r²SCAN run on MgCr2Se4 [Fd-3m] finished: bulk modulus = 72 GPa
PBEsol run on Nb6PdPt [Pm-3, cubic] finished: bulk modulus = 213 GPa
r²SCAN run on Mn3PaO6 [P1, triclinic] finished: bulk modulus = 121 GPa
r²SCAN run on As4Se4 (tetraarsenic tetraselenide) [P21/c, monoclinic] finished: bulk modulus = 8 GPa
r2SCAN+U run on Co3(C2O4)(SeO3)2 [C2/m, monoclinic] finished: bulk modulus = 73 GPa
r²SCAN run on AuAsO4 [C2/c] finished: bulk modulus = 28 GPa
r2SCAN+rVV10 run on C4H12NBr [P4/nmm, tetragonal] finished: bulk modulus = 15 GPa
r2SCAN+U run on PtCrO4 [I41md, tetragonal] finished: bulk modulus = 245 GPa